First-principles data

Compound, Symmetry, Case, Method, Remark, Surface energy γ [J/m²]
(110) tetragonal AgPdZr surface, I4mm, 4.9 Å film, r2SCAN+SOC, -, 1.44
(110) tetragonal Fe2WV surface, P4/mmm, 3.9 Å film, DFT-PBEsol, doubtful, 3.13
(11-20) hexagonal BeNaP surface, P63/mmc, 9.2 Å film, DFT-PBEsol, -, 1.05
(100) orthorhombic CaBaGe surface, Pnma, 8.5 Å film, PET-MAD-S 1.6 (machine-learned potential), -, 0.85